Computed values

orthorhombic barium bromide [Pnma] by DFT-PBE => crystallographic density D_x 4.64 g/cm³, signed distance to the hull of all other phases (positive above) 18 meV atom⁻¹, cohesive energy (E_coh) 3.79 eV/atom; vs expt.: density = 4.886 g/cm³ (orthorhombic), cohesive energy = 4.04 eV per atom (heats of formation)
Si3O5(OH)2 [C2] by DFT-r2SCAN => E_form -2.50 eV/atom